HSE06 ΔSCF run on a-HfO2-coated a-InGa3Zn2O8, In atom (bonded to 6 O at 2.01 to 2.42 Å; 2.7 Å from the defect's centre; 2.6 Å into the amorphous InGa3Zn2O8 from the interface) at an O vacancy with added N (charge +5; 0.3 Å into the amorphous InGa3Zn2O8 from the interface) in a stack (remark: atoms' shifts narrowly missed their lab check; one small model of the interface; includes a wider rearrangement of the stack; atoms move off their sites) finished: In 3d BE shift (reference: mean peak position inside the amorphous InGa3Zn2O8, defect absent) = 1.01 eV
RPBE//r²SCAN+rVV10 run on α-Fe2O3 (01-12), clean surface, reaction Fe(OCH3)3* + 3 H* (on O) → Fe vacancy holding 3 H + Fe(OCH3)3(g) at a top Fe atom (originally bonded to 5 O), 1.35 nm² cell (remark: not checked against measurements) finished: etch product desorption energy = 1.36 eV
RPBE-D3//r²SCAN+rVV10 run on GeH4 on bare tetragonal rutile TiO2(110), coverage 0.87 per nm², intact (remark: not checked against measurements; depends on the slab's thickness; at best metastable, as a reacted form is lower in r2SCAN+rVV10) finished: E_ads (negative for stable adsorption) = -0.47 eV
LAK on r²SCAN geometries run on amorphous indium gallium zinc oxide with an atomic ratio of In:Ga:Zn = 1:2:1, O atom (neighbours Ga at 1.79 Å (which has 4 O), Ga at 1.92 Å (4 O), In at 2.10 Å (6 O); 3.71 Å from the defect) at an O vacancy holding one H (charge -1; as H on metal; the missing O was bonded to 1 In and 2 Ga; nearest metals Ga at 1.9 Å, Ga at 1.9 Å, Zn at 3.0 Å, Ga at 3.1 Å and Ga at 3.2 Å) (remark: such values missed their lab check; a learned potential made the glass; it may ionize in a larger cell; metals trap two of the electrons, and in HSE06 such forms are almost never as stable as charge +1; includes a lasting rearrangement of the glass) finished: ¹⁷O C_Q = 3.89 MHz, asymmetry parameter η of the electric field gradient tensor = 0.52
r²SCAN on HSE06 geometries run on beta-gallia, pair made of a beryllium atom occupying a gallium lattice site and an iron atom occupying a gallium lattice site, charge -1, spin 5/2, on the Ga site with 4 O at a mean 1.84 Å and the Ga site with 6 O at a mean 2.00 Å, about C1 symmetry, nucleus: O with 3 Ga at 1.87 to 2.08 Å and 1 Fe at 2.13 Å, 2.13 Å from the atom with the most spin (remark: in a test radical the isotropic part was over 25% off the all-electron value) finished: ¹⁷O hyperfine coupling (Axx + Ayy + Azz)/3 = -10.7 MHz, ¹⁷O dipolar hyperfine coupling T (A∥ = a_iso + 2T) = -2.64 MHz
harmonic transition-state theory on r²SCAN+rVV10//rev-vdW-DF2 run on the reaction Ni(tmeda)Cl2* → Ni(CH3N(CH2)CH2CH2N(CH3)CH3)Cl2* + H* on Ni/Si-terminated NiSi(111) precovered with 7.8 Ni per nm², 1.54 nm² cell, tmeda: tetramethylethylenediamine (remark: the same calculation in rev-vdW-DF2 missed its lab check on clean surfaces' barriers; an adsorbed state may be short-lived; it may split as it lands; may be too fast, as any rise to the separated fragments isn't counted; may be bound too weakly, as this method favours another spin) finished: log10 k_fwd (s⁻¹) at 200 °C = 4.5, log10 k_fwd (s⁻¹) at 300 °C = 6.0, log10 k_fwd (s⁻¹) at 400 °C = 7.0
RPBE//rev-vdW-DF2 run on surface reaction Ta(NH2)Br5(ads) → Ta(HBr)(NH)Br4(ads) on N-terminated ε-TaN(10-11) (remark: only an estimate, as no saddle converged; the top lies below the separated reactants or products) finished: barrier height from the adsorbed reactant to the transition state = 0.70 eV
LAK with a full core hole on r²SCAN geometries run on amorphous indium-zinc oxide (5:1 In:Zn), O atom (neighbours In at 2.11 Å (which has 5 O), In at 2.25 Å (6 O), In at 2.30 Å (5 O), In at 2.34 Å (6 O); 2.25 Å from the defect) at an O vacancy (charge +2; the missing O was bonded to 4 In; nearest metals In at 2.3 Å, In at 2.7 Å, In at 2.7 Å, In at 2.8 Å and In at 3.4 Å) (remark: such values missed their lab check; a learned potential made the glass) finished: ΔE_onset (O K-edge XAS, relative to the same atom without the defect) = 0.17 eV, O K-edge XAS spectral centroid relative to that of the same atom in the absence of the defect = -0.44 eV
r2SCAN run on amorphous indium-zinc oxide (1:3 In:Zn), Zn atom (with a share of the trapped electrons; neighbours O at 1.91, 1.99 and 1.99 Å; nearest metal In at 2.62 Å; 4.74 Å from the defect) at interstitial H (charge -1; as a hydroxyl; nearest metals Zn at 2.3 Å, Zn at 2.5 Å, Zn at 2.7 Å, In at 2.7 Å and In at 2.7 Å) (remark: a learned potential made the glass; it may ionize in a larger cell; metals trap two of the electrons, and in HSE06 such forms are almost never as stable as charge +1) finished: defect-induced increase in the s-electron population of the atom's sphere = 0.05
r²SCAN+rVV10 run on polar orthorhombic HfO2 (space group 29) with a cation-site Ti fraction of 6.25%, (001) film at +1% biaxial strain, one quasi-random Hf30Ti2O64 cell, uniform polarization reversal with oxygen crossing the cation planes, through Pbcm (remark: this method missed its lab check; real films switch at far lower fields) finished: theoretical intrinsic coercivity from the steepest slope of the polarization-reversal path, forward = 16.5 MV/cm, intrinsic coercive field for backward switching, from the steepest slope of the energy path = 16.5 MV/cm
DD-r²SCAN run on wurtzite ZnO (P63mc), Ag on Zn's site next to a vacancy of Zn, in its lowest form at each charge (remark: not checked against measurements) finished: lowest principal value of the defect elastic dipole, q = -1, Fermi energy at the valence-band maximum (expansion positive) = -5.3 eV, middle of the three eigenvalues of the elastic dipole P, charge state q = -1, Fermi level pinned at the VBM, P > 0 for expansion = 3.3 eV, largest elastic dipole eigenvalue at charge -1, Fermi energy at the valence-band maximum (positive if the lattice expands) = 5.5 eV
r²SCAN on r²SCAN+rVV10 geometries run on amorphous LaAlO3, reaction Al-O + CH3OH → Al-OCH3 + H-O of one molecule with one Al-O bond, lowest found in a search over such bonds (remark: the same calculation in r2SCAN+rVV10 missed its lab check on reaction energies; a learned potential made the glass; the search is unsure in glasses with a metal; the attacked bond doesn't fully break) finished: energy of the product minus that of the free molecule plus the empty glass = -0.12 eV
HSE06 on r²SCAN geometries run on amorphous indium-gallium oxide (2:1 In:Ga), Ga atom (bonded to 5 O; 3.27 Å from the defect) at interstitial H (charge -1; as a hydroxyl; nearest metals Ga at 2.3 Å, Ga at 2.4 Å, In at 2.6 Å, In at 2.8 Å and Ga at 3.0 Å) (remark: such values missed their lab check; a learned potential made the glass; it may ionize in a larger cell; metals trap two of the electrons, and in HSE06 such forms are almost never as stable as charge +1; includes a lasting rearrangement of the glass; the sign means little, as η is near 1) finished: ⁷¹Ga quadrupole coupling C_Q (eQV_zz/h) = 8.2 MHz
r²SCAN with HSE06 band edges run on ordered Mg0.25Zn0.75Se (P-43m), rhodium atom occupying a magnesium lattice site, an ordered alloy (remark: such peaks were too low in GaN) finished: PL peak position for radiative electron capture by the +1 charge state = 1.66 eV
r²SCAN+rVV10 run on a shorted capacitor of polar (Pca21) Hf0.5Zr0.5O2 (001) between Mo(110) electrodes, 8 cation planes thick, ordered alloy, bcc Mo strained to fit the film, single domain, polarization counted from cubic fluorite, with Sn in place of all the outermost cations at its top interface (remark: not checked against measurements; an interface reacted) finished: up-minus-down polarization difference in n-type SBH, averaged over both electrodes = -0.29 eV, Eup − E_down per unit area = -0.72 J/m^2, VTE at which both polarities are equally favorable in energy (first-order estimate) = 0.74 V
HSE06 run on a-SiO2-coated a-InGaZnO4, added F atom (bonded to 1 Ga at 1.91 Å and 1 In at 2.20 Å with an angle of 154°; 6.4 Å into the amorphous InGaZnO4 from the interface) at an O vacancy with added F (charge +1; 6.4 Å into the amorphous InGaZnO4 from the interface) in a stack (remark: one small model of the interface) finished: ground-state intrinsic atomic orbital (IAO) charge on the fluorine atom = -0.52 e